[PBEsol] ordered Hf0.5Zr0.5OSe (space group Pmm2, orthorhombic) (remark: without LO-TO splitting): highest Γ-point phonon frequency = 474 cm⁻¹
[G0W0+BSE] C4H9PO4Se (space group Pc): exciton binding energy (lowest direct state) = 2.440 eV, refractive index at 589 nm including excitonic effects = 1.668
[r²SCAN+SOC] C4MoSiTi2 (space group P3m1, trigonal): DOS near EF (about ±0.2 eV) = 0.265 states/eV per atom
[rev-vdW-DF2] Ga2S2Te (space group R-3m), -3% biaxial strain in the (0001) plane: calculated bandgap energy = 0.00 eV
[PBEsol] Ca2MnO3 (space group Immm, orthorhombic), +3.6% uniaxial strain along [010]: average volume per atom = 12.7 Å^3/atom
[PBEsol] ordered Mg0.2Zn0.8S0.2Te0.8 (space group I-4m2, tetragonal), +4.5% uniaxial strain along [110]: average volume per atom = 27.3 Å^3/atom
[AM05] In6PbSr2 (space group P-3m1, trigonal): DOS near EF (about ±0.2 eV) = 0.462 states/eV per atom
[rev-vdW-DF2] Ag2Cl6Zr (space group R-3, rhombohedral) (remark: doubtful): mh* (harmonic average over directions) = 2.013 m_e
[r2SCAN] In5Sb3S3 (space group Pmm2): crystallographic density Dx = 4.698 g cm⁻³, average nearest-neighbour interatomic distance = 2.581 angstrom, cell parameter a = 4.395 angstrom, cell parameter along the b axis = 13.12 angstrom, cell parameter along the c axis = 6.350 angstrom, ⟨dNN⟩ (Sb site, 4-fold coordination) = 2.804 angstrom
[r2SCAN] Cu6InSn (space group P-6m2, hexagonal), on the lattice of Ag6InSn: DOS near EF (about ±0.2 eV) = 0.360 states/eV per atom
[SevenNet-0 (machine-learned potential)] Cr7Sn (space group I4/mmm, tetragonal) (remark: doubtful: it relaxed to a cell whose proportions differ from the given one's by over 8%): average volume per atom = 12.9 Å^3/atom
[HSE06+D3(BJ)] C20H28I2O4 (space group P2_1/c, monoclinic): min. optical phonon freq. at Γ (imag. as negative) = 20.11 cm⁻¹